Calculated properties

rhombohedral TaNb₃Mo₃Al intermetallic (space group R3), (112̄0)-plane biaxial strain: +1.5%, cell clamped out of plane by r2SCAN => average DOS within approximately ±0.2 eV of the Fermi level 0.595 states/eV per atom, E_strained − E_unstrained 10.01 meV per atom, avg. in-plane stress (+ = tension) 6.541 GPa
TiAgAl3 (space group P3m1), at 15 GPa by PBEsol => average DOS within approximately ±0.2 eV of the Fermi level 0.576 states/eV per atom
rhombohedral Y₂Hf₂Rh₃ intermetallic (space group R3̄m) by MS2 => average DOS within approximately ±0.2 eV of the Fermi level 0.560 states/eV per atom
In2NSb (space group R3m), +1.5% shear strain between [0001] and [11-20] by r2SCAN => average DOS within approximately ±0.2 eV of the Fermi level 0.277 states/eV per atom, average band velocity magnitude at EF 5.117 10⁵ m/s, E_strained − E_unstrained 0.252 meV per atom, shearing stress 0.214 GPa
orthorhombic WNiGa intermetallic (space group Cmmm), with the lattice vectors of WNiAl by PBEsol => average DOS within approximately ±0.2 eV of the Fermi level 0.588 states/eV per atom
tetragonal FeIr₄In₃ intermetallic (space group P4/mmm), (001)-plane biaxial strain: +2.4%, cell clamped out of plane by HSE06 => average DOS within approximately ±0.2 eV of the Fermi level 0.282 states/eV per atom, spin polarization around the Fermi energy -21.38 %, maximum local spin moment 3.800 μ_B
V3Ge (space group Pm-3n), on the lattice of V3Sn by r2SCAN => average DOS within approximately ±0.2 eV of the Fermi level 1.475 states/eV per atom
tetragonal ordered YSe₀.₈S₀.₂ (space group I4/mmm), with the lattice vectors of La₅Se₄S by r2SCAN => average DOS within approximately ±0.2 eV of the Fermi level 0.577 states/eV per atom
tetragonal UFe₂Ge₂ (uranium iron germanide) (space group I4/mmm), uniaxial strain ∥ [001]: +2% by PBEsol (remark: doubtful) => average DOS within approximately ±0.2 eV of the Fermi level 1.409 states/eV per atom, maximum local spin moment 1.464 μ_B, E_strained − E_unstrained 3.721 meV per atom
hexagonal Ni₆ZnGe (nickel zinc germanide) (space group P6̄m2) by r2SCAN => average DOS within approximately ±0.2 eV of the Fermi level 0.872 states/eV per atom, spin polarization around the Fermi energy -60.82 %, maximum local spin moment 0.315 μ_B
tetragonal MnPtCu₂ intermetallic (space group P4/mmm) by HSE06 => average DOS within approximately ±0.2 eV of the Fermi level 0.160 states/eV per atom, spin polarization around the Fermi energy -5.73 %, maximum local spin moment 4.348 μ_B
tetragonal Nb₂Mo₂AgCu₃ intermetallic (space group P4mm), biaxial ε∥ = +1.6%, (001) plane by PBEsol => average DOS within approximately ±0.2 eV of the Fermi level 0.759 states/eV per atom, E_strained − E_unstrained 7.095 meV per atom, avg. in-plane stress (+ = tension) 4.929 GPa
tetragonal RhSn₂ intermetallic (space group I4/mcm), biaxial ε∥ = +2%, (110) plane by optB86b-vdW => average DOS within approximately ±0.2 eV of the Fermi level 0.426 states/eV per atom
hexagonal Zr₆CuBi₂ intermetallic (space group P6̄2m) by WC => average DOS within approximately ±0.2 eV of the Fermi level 0.846 states/eV per atom
hexagonal Zr₄NiGaN₂ (zirconium nickel gallium nitride) (space group P6̄m2), biaxial ε∥ = +0.75%, (0001) plane by SOGGA => average DOS within approximately ±0.2 eV of the Fermi level 0.682 states/eV per atom, E_strained − E_unstrained 1.580 meV per atom, avg. in-plane stress (+ = tension) 2.016 GPa
monoclinic HfSbTe₄ (space group C2/m) by rev-vdW-DF2 => average DOS within approximately ±0.2 eV of the Fermi level 0.453 states/eV per atom